DFT results

Calculations on a wurtzite GaN (101̄0) slab model (space group P63mc, 6 cation layers, no substrate) (dopants in the middle layers: 1 Y for Ga in a bare 2×1 cell of 33 Å²) with r2SCAN+rVV10 (remark: not checked against measurements; the k-mesh can miss a band edge) yield an ionisation energy on the higher-vacuum-level side of 5.96 eV, an ionization potential (IP) at the face with the lower vacuum level of 5.76 eV, a higher-vacuum-level-side electron affinity of 4.02 eV, an electron affinity of the surface with the lower vacuum level of 3.81 eV and a theoretical VBM–CBM gap (counting any surface states) of 1.94 eV.
With r2SCAN+rVV10 with HSE06 band edges + a hydrogenic model with r2SCAN's band mass, we obtain for a B interstitial defect in galena (lead sulfide) (remark: a lower state may be missing; spin-orbit coupling matters here, and is left out; this method missed its lab check) a trap level Et − Ev (+/0) of 0.80 eV and a trap depth Ec − Et (+/0) of 0.00 eV.
Calculations on the band of the symmetric Ta-Cl stretch of Cl bonded to Ru and Ta (mixed with the Ru-Cl stretch of Cl bonded to Ru and Ta; one mode per cell) at the reacting site after the step TaCl5 → TaCl4* + Cl* on clean Ru(0001) (A_cell = 1.0 nm²) with rev-vdW-DF2 (remark: such values missed their lab check in r2SCAN+rVV10; the product may have lower forms) yield a band position (harmonic approximation) of 295 cm⁻¹.
With TASK on r2SCAN geometries, we obtain for the F-43m phase of BP with Si-for-B substitution at 3.12% of the B positions (doping level 1.3×10²¹ cm⁻³) (periodically repeated neutral dopants, lattice constants fixed at the undoped r2SCAN values, no SOC) (remark: not checked against measurements) a penetration of the Fermi level into the conduction band of 0.312 eV.